First-principles data

| Crystal | Symmetry | System | Method | Result |
|---|---|---|---|---|
| Zr3VN | Cmcm, No. 63 | keeping the Zr3AlN lattice | PBE | mean NN distance 2.406 Å; average distance from the V site to its 8 nearest neighbors 2.900 Å |
| HfWSn2O8 | Pmmm, No. 47 | keeping the HfWTi2O8 lattice | PBEsol | mean NN distance 1.981 Å; average distance from the Sn site to its 6 nearest neighbors 2.019 Å |
| FeCo2Ni4Au | Pmm2 | on the lattice of FeCo2Ni4Cu | PBEsol | mean NN distance 2.410 Å; average distance from the Au site to its 12 nearest neighbors 2.508 Å |
| ordered Cd0.5Hg0.5Te | P3m1, No. 156 | ε = -3% along [11-20], all other strain components zero | r2SCAN | mean NN distance 2.812 Å; shortest center-to-vertex distance in the Hg coordination polyhedron 2.816 Å; longest Hg–neighbour distance in the first coordination sphere 2.825 Å |
| cubic Na2MoO4 | - | +2% biaxial strain parallel to (001), zero out-of-plane strain | r2SCAN | mean NN distance 1.951 Å; shortest center-to-vertex distance in the Mo coordination polyhedron 1.777 Å; longest Mo–neighbour distance in the first coordination sphere 1.777 Å |
| gamma-MoNi3 | - | +0.75% shear deformation between [010] and [001] | PBEsol | mean NN distance 2.475 Å; shortest center-to-vertex distance in the Ni coordination polyhedron 2.468 Å; longest Ni–neighbour distance in the first coordination sphere 2.560 Å |
| hexagonal diamond Sn | P63/mmc | - | PBEsol | mean NN distance 2.819 Å; cell parameter a 4.599 Å; cell parameter along the c axis 7.558 Å; average distance from the Sn site to its 4 nearest neighbors 2.822 Å |
| Sr3ZrSn2O9 | Cmmm, No. 65 | keeping the Ba3ZrSn2O9 lattice | PBE | mean NN distance 2.252 Å; average distance from the Sr site to its 12 nearest neighbors 2.973 Å |
| Cd4Hg2SSe5 | P3m1 | +1.6% biaxial strain in the (11-20) plane, other dimensions held | PBE | mean NN distance 2.688 Å; shortest center-to-vertex distance in the Cd coordination polyhedron 2.645 Å; longest Cd–neighbour distance in the first coordination sphere 2.726 Å |
| Mg4GeSiO8 | F-43m, No. 216 | keeping the Mg4SnSiO8 lattice | r2SCAN | mean NN distance 1.844 Å; average distance from the Ge site to its 4 nearest neighbors 1.799 Å |
| B4N3As | P-6m2 | on the lattice of B4N3P | rev-vdW-DF2 | mean NN distance 1.575 Å; average distance from the As site to its 3 nearest neighbors 1.575 Å |
| W2Mo | P-3m1, No. 164 | +3% biaxial strain parallel to (0001), zero out-of-plane strain | PBEsol | mean NN distance 2.726 Å; shortest center-to-vertex distance in the W coordination polyhedron 2.726 Å; longest W–neighbour distance in the first coordination sphere 2.803 Å |
| CrCdTe2 | R3m | on the lattice of CrMnTe2 | PBE | mean NN distance 2.700 Å; average distance from the Cd site to its 4 nearest neighbors 2.795 Å |
| HgZn3S3Se | P3m1, No. 156 | ε = +3% along [1-100], all other strain components zero | PBEsol | mean NN distance 2.382 Å; shortest center-to-vertex distance in the S coordination polyhedron 2.327 Å; longest S–neighbour distance in the first coordination sphere 2.536 Å |
| AgCuAl | P3m1, No. 156 | ε = +2.4% along [0001], all other strain components zero | PBEsol | mean NN distance 2.640 Å; shortest center-to-vertex distance in the Al coordination polyhedron 2.578 Å; longest Al–neighbour distance in the first coordination sphere 2.832 Å |
| IrCo2Pt | I-4m2, No. 119 | +1% biaxial strain parallel to (100), zero out-of-plane strain | PBEsol | mean NN distance 2.605 Å; shortest center-to-vertex distance in the Pt coordination polyhedron 2.605 Å; longest Pt–neighbour distance in the first coordination sphere 2.637 Å |